## Au$_{2}$SiP$_{2}$ (space group #63)
PBEsol results
remark: doubtful
density of states within about 0.2 eV of the Fermi energy: 0.305 states/eV per atom